non-crystalline InGaZnO4 formed by cooling at 3 kelvin per picosecond, O atom (bonded to 1 Ga and 2 Zn; 3.33 Å from the defect) at an O vacancy holding one H (charge +1; as H on metal; the missing O was bonded to 2 In and 1 Ga; nearest metals Ga at 1.8 Å, In at 2.0 Å, In at 2.4 Å, Zn at 3.2 Å and Zn at 3.3 Å) | DFT (r2SCAN) (remark: such values missed their lab check; a learned potential made the glass) | quadrupole coupling C_Q of ¹⁷O: 3.65 MHz | field-gradient asymmetry η: 0.07